Calculated properties

| Crystal | Case | Functional | Remark | net GPC (Ru, 100 °C) [atoms/nm²] | net GPC (Ru, 200 °C) [atoms/nm²] | net GPC (Ru, 300 °C) [atoms/nm²] |
|---|---|---|---|---|---|---|
| thermal ALD Ru on Ru(10-11), pulse sequence Ru(Cp)2 → HCOOH | doses: 10 Pa for 2 s then 100 Pa for 10 s, with 5 s purges | a mean-field microkinetic model on optB88-vdW//rev-vdW-DF2 (worse than guessing on published processes) | this model missed its lab check; the model has no sink for the precursor's carbon, so any that stays limits growth; no growth of Ru, with solid C favoured; that may be false, as this functional puts deposition too far uphill | 0.00 | 0.00 | 0.051 |